At the LDA level, ScGe2TaO6 [Amm2] shows a volume per atom of 12.8 Å3/atom. According to SevenNet-0 (machine-learned potential), BaCoNiP2 [I-4m2] has a volume per atom of 18.2 Å3/atom. According to HSE06, Na2SrSnCl6 [R3] has a volume per atom of 28.9 Å3/atom. At the PBEsol+D3(BJ) level, potassium gold phosphide (K3Au3P2) [R-3m] shows a volume per atom of 24.1 Å3/atom. According to r2SCAN, the Mg-La-Pd-Ag compound MgLaPdAg [R3m] has a volume per atom of 23.0 Å3/atom. At the r2SCAN level, Mg2Y3Sc [P4/mmm] shows a volume per atom of 28.3 Å3/atom. At the SevenNet-l3i5 (machine-learned potential) level, strontium hafnium oxide (Sr2Hf3O8) [C2/m] shows a volume per atom of 15.4 Å3/atom. According to WC, Ta2CoAl3 [R-3m] (+1% uniaxial strain along [11-20]) has a volume per atom of 14.6 Å3/atom.